DFT results

Within HSE06, Cu on the B site in boron nitride in F-43m (remark: this method missed its lab check on levels) is found to have a no-phonon line energy for hole trapping by the defect in charge state -2 of 3.74 eV, a structural relaxation energy after a defect of charge -2 captures a hole of 0.44 eV, an average vibrational quantum for hole capture by a center of charge -2 of 140 meV, a lower limit of the Huang-Rhys parameter for hole capture at q = -2 of 3.2, a classical barrier ΔE_b for non-radiative hole capture in the -2 charge state of 6.13 eV and a free-to-bound emission peak (radiative hole capture, initial q = -2) of 3.29 eV.

Within RPBE//rev-vdW-DF2, scission of chemisorbed SiHCH₃ into adsorbed CH₃ and adsorbed SiH on CsCl-type RuSi(110) with Ru/Si termination (remark: not checked against measurements) is found to have a reaction energy at infinite separation of the adsorbed species of 0.98 eV.